Within LAK ΔSCF on r2SCAN geometries, a Zn atom (with a share of the trapped electrons; neighbours O at 1.91 and 2.03 Å; nearest metal Ga at 2.51 Å; 1.72 Å from the defect) at an O vacancy (charge 0; the missing O was bonded to 2 In, 1 Ga and 1 Zn; nearest metals Ga at 1.6 Å, Zn at 1.7 Å, In at 2.5 Å, In at 3.2 Å and Ga at 3.8 Å) in low-density non-crystalline InGaZnO₄ (mass density 5.24 g/cm³) (remark: not checked against measurements; a learned potential made the glass) is found to have a ΔBE(Zn 2p) relative to the Zn mean in the defect-free film of 0.13 eV.